First-principles data

M'-DyTaO4 was studied in DFT-r2SCAN, where its ΔHf equals -3.59 eV per atom.

Within DD-r2SCANH with spin-orbit coupling, PbBiHg2F7 (P1, #1) is found to have a DD-r²SCANH Eg(min. direct) − Eg(fundamental) of 0.09 eV.

Na2Li4S3 (I4/mmm, #139) was studied in vdW-DF3-opt2, where its calculated electronic band gap equals 3.39 eV.

Within r2SCAN+rVV10, averaged at 300 K, Tl2HfBr6 (Fm-3m, #225) is found to have a direction-averaged hole mass of 1.29 mₑ.

Nb3Re (Fm-3m) was studied in DFT-r2SCAN, where its calculated electronic band gap equals 0.00 eV.

delafossite AgInO2 (R-3m, #166) was studied in r2SCAN+rVV10 with independent particles and HSE06's gap, at 589 nm, where its optical birefringence at λ = 589 nm (provided ħω is below the direct bandgap) equals 0.112 and its refractive index n at 589 nm (below the direct band gap) equals 2.24.

Within PBEsol with the coupling to phonons, TiMoTc2 (Fm-3m, #225) is found to have a γ of 4.13 mJ/(mol K²).

beta-YSF was studied in r2SCAN with independent particles and HSE06's gap, where its independent-particle electronic dielectric constant equals 4.34, its Abbe number Vd equals 19.2, its polarization-dependent absorption edge shift equals 0.05 eV and its α at λ = 589 nm equals 0.00 per μm.

Within r2SCAN with spin-orbit coupling, Ag4SbSe4Br (I-4) is found to have a r²SCAN band gap including spin–orbit coupling of 0.49 eV.

(H3O)GeCl3 (R3) was studied in r2SCAN+D4, where its ΔHf equals -0.93 eV per atom.

Within DFT-r2SCAN, Cu2CdSiSe4 (Pmn2_1, #31) is found to have a ΔHf of -0.47 eV per atom.

Ag3NbS4 (P-43m, #215) (temperature: 300, bands: hse06, doping: 19) was studied in Boltzmann transport at a constant relaxation time (r2SCAN's bands fitted to HSE06's, with spin-orbit coupling), where its thermopower at 300 K for 10¹⁹ cm⁻³ hole doping within the constant scattering time approximation equals 368 μV K⁻¹, its m*_cond (10¹⁹ holes/cm³, 300 K) equals 0.98 mₑ, its p-type complexity factor Nv*K* at 300 K and p = 10¹⁹ cm⁻³ equals 2.4, its (S²σ)_max for hole doping (CRTA, τ = 10 fs, T = 300 K) equals 17.6 μW/(cm K²), its (S²σ)_max for hole doping along the highest-PF axis (CRTA, τ = 10 fs, T = 300 K) equals 17.6 μW/(cm K²) and its thermoelectric power factor (PF) anisotropy ratio, best/worst axis, with hole doping optimised for the best axis (T = 300 K) equals 1.0.